(HF)2(HCl)2(HBr) system under study by counterpoise-corrected MP2/CBS with CCSD(T) correction for pairs and strains -> binding energy per molecule 15.3 kJ/mol
PrPS in Pnma by r²SCAN -> mean atomic volume 22.6 Å³/atom